We ran r²SCAN on an O atom (bonded to 2 In and 2 Ga; 3.80 Å from the defect) at interstitial H (charge -1; as H on metal; nearest metals Ga at 1.9 Å, In at 1.9 Å, Ga at 3.2 Å, Ga at 3.2 Å and Ga at 3.4 Å) in InGaZnO$_{4}$ in the amorphous state (remark: not checked against measurements; a learned potential made the glass; usually not the lowest form at this charge; includes a lasting rearrangement of the glass; without the cell's charged background, about 0.2 eV higher per unit of positive charge; with the core hole its sign may differ) and found that its O 1s binding energy shift in the initial-state approximation, relative to the O mean in the pristine film is 0.01 eV and its initial-state O 1s core-level shift (CLS) from the same atom's binding energy in the pristine structure is -0.11 eV.